As measured, AgZr2 (I4/mmm) has a = 3.253 Å (C11b).
Q: What does GGA-PBE give for AgZr<sub>2</sub> in I4/mmm?
A: The lattice constant a is 3.263 Å, the lattice constant c is 12.11 Å, the density is 7.477 g/cm³, the mean distance to the nearest neighbour is 3.040 Å and the shortest distance between two atoms is 3.040 Å.